Calculated properties

*CH3C(O)2CHC(CH3)O → *CH3C(O)2CHC(CH2)O + *H over Rh(211)
functional: rev-vdW-DF2
C-H distance in the transition state (breaking bond): 1.45 Å
magnitude of the transition state's imaginary frequency (rigid slab): 814 cm-1
net Bader charge on the adsorbate in the transition state: -1.24 e
zero-point correction to the forward barrier: -0.12 eV

loss of H from the side group of cyclo[C(C(C)(CH))CCC(CH3)(O)CHCH]* to the surface, giving cyclo[C(C(C)2)CCC(CH3)(O)CHCH]* + H*, on Ru(10-11)
functional: rev-vdW-DF2
C-H distance in the transition state (breaking bond): 1.53 Å
magnitude of the transition state's imaginary frequency (rigid slab): 908 cm-1
net Bader charge on the adsorbate in the transition state: -2.21 e
zero-point correction to the forward barrier: -0.17 eV

the reaction C2H5* + O* → CH3CH* + OH* on Ir(211)
functional: rev-vdW-DF2
C-H distance in the transition state (breaking bond): 1.34 Å
H-O distance in the transition state (forming bond): 1.26 Å
magnitude of the transition state's imaginary frequency (rigid slab): 1470 cm-1
net Bader charge on the adsorbate in the transition state: -0.55 e
zero-point correction to the forward barrier: -0.12 eV

reaction MoCp(CO)2(NO)* → Mo(cyclo[CCHCHCHCH])(CO)2(NO)* + H* on Mo(110) precovered with 1.7 (Cp) per nm², 1.75 nm² cell
functional: rev-vdW-DF2
remark: the barrier may be too high, as the path starts above the reactants' lowest state
C-H distance in the transition state (breaking bond): 1.57 Å
magnitude of the transition state's imaginary frequency (rigid slab): 856 cm-1
net Bader charge on the adsorbate in the transition state: -3.20 e
zero-point correction to the forward barrier: -0.17 eV

*CH3C(O)NC → *CH2C(O)NC + *H over Ni(111)
functional: rev-vdW-DF2
C-H distance in the transition state (breaking bond): 1.47 Å
magnitude of the transition state's imaginary frequency (rigid slab): 843 cm-1
net Bader charge on the adsorbate in the transition state: -0.91 e
zero-point correction to the forward barrier: -0.19 eV

the reaction CH3CH(CH2)NC(CH2)N* → CH3C(CH2)NC(CH2)N* + H* on Ni/Si-terminated NiSi(111)
functional: rev-vdW-DF2
remark: a much lower path may exist
C-H distance in the transition state (breaking bond): 1.46 Å
magnitude of the transition state's imaginary frequency (rigid slab): 551 cm-1
net Bader charge on the adsorbate in the transition state: -2.80 e
zero-point correction to the forward barrier: -0.19 eV

H loss from CH3CH2C* to give CH3CHC* and H* on Si-terminated C49-TiSi2(021) (a axis shortest, b axis longest)
functional: rev-vdW-DF2
C-H distance in the transition state (breaking bond): 1.44 Å
magnitude of the transition state's imaginary frequency (rigid slab): 806 cm-1
net Bader charge on the adsorbate in the transition state: -1.44 e
zero-point correction to the forward barrier: -0.16 eV

decomposition of chemisorbed or physisorbed CH3CCHCCH2 to surface-bound CH3CCHCCH and H on Al/Co-terminated CoAl(110)
functional: rev-vdW-DF2
C-H distance in the transition state (breaking bond): 1.53 Å
magnitude of the transition state's imaginary frequency (rigid slab): 744 cm-1
net Bader charge on the adsorbate in the transition state: -1.46 e
zero-point correction to the forward barrier: -0.14 eV

the reaction CH2CHC* → CHCHC* + H* on Si-terminated tetragonal MoSi2(112)
functional: rev-vdW-DF2
C-H distance in the transition state (breaking bond): 1.47 Å
magnitude of the transition state's imaginary frequency (rigid slab): 1146 cm-1
net Bader charge on the adsorbate in the transition state: -2.21 e
zero-point correction to the forward barrier: -0.20 eV

elementary step CH2CHCH2* → CH2CHCH* + H* on the Si-terminated (011) surface of MnP-type RhSi (axes b < a < c)
functional: rev-vdW-DF2
C-H distance in the transition state (breaking bond): 1.19 Å
magnitude of the transition state's imaginary frequency (rigid slab): 211 cm-1
net Bader charge on the adsorbate in the transition state: -0.74 e
zero-point correction to the forward barrier: -0.11 eV

reaction CH3* → CH2* + H* on Al-terminated RuAl(100) precovered with 5.6 CH3 per nm², 1.07 nm² cell
functional: rev-vdW-DF2
C-H distance in the transition state (breaking bond): 1.53 Å
magnitude of the transition state's imaginary frequency (rigid slab): 1282 cm-1
net Bader charge on the adsorbate in the transition state: -1.15 e
zero-point correction to the forward barrier: -0.17 eV

dissociation of CH3C* into CH2C* and H* on the Si-terminated TiSi(210) surface (lattice parameters b < c < a)
functional: rev-vdW-DF2
C-H distance in the transition state (breaking bond): 1.81 Å
magnitude of the transition state's imaginary frequency (rigid slab): 802 cm-1
net Bader charge on the adsorbate in the transition state: -1.59 e
zero-point correction to the forward barrier: -0.14 eV

the reaction Ti(CH3)Cl3* → Ti(CH2)Cl3* + H* on Al-terminated γ-TiAl(110)
functional: rev-vdW-DF2
C-H distance in the transition state (breaking bond): 1.78 Å
magnitude of the transition state's imaginary frequency (rigid slab): 1080 cm-1
net Bader charge on the adsorbate in the transition state: -2.39 e
zero-point correction to the forward barrier: -0.18 eV

CH3C(CH2)C(CH2)CH2* ⟶ CH2C(CH2)C(CH2)CH2* + H* dissociation on the mixed Ru/Si-terminated (110) facet of RuSi (CsCl type)
functional: rev-vdW-DF2
C-H distance in the transition state (breaking bond): 1.65 Å
magnitude of the transition state's imaginary frequency (rigid slab): 488 cm-1
net Bader charge on the adsorbate in the transition state: -0.84 e
zero-point correction to the forward barrier: -0.19 eV

decomposition of chemisorbed or physisorbed CH3CHC to surface-bound CH2CHC and H on Co/Si-terminated CoSi(100)
functional: rev-vdW-DF2
C-H distance in the transition state (breaking bond): 1.56 Å
magnitude of the transition state's imaginary frequency (rigid slab): 757 cm-1
net Bader charge on the adsorbate in the transition state: -1.59 e
zero-point correction to the forward barrier: -0.13 eV

dissociation of adsorbed CH3C(CH3)NCHC into CH3C(CH2)NCHC* and H* on Si-terminated CoSi2(111)
functional: rev-vdW-DF2
C-H distance in the transition state (breaking bond): 1.59 Å
magnitude of the transition state's imaginary frequency (rigid slab): 1031 cm-1
net Bader charge on the adsorbate in the transition state: -1.51 e
zero-point correction to the forward barrier: -0.19 eV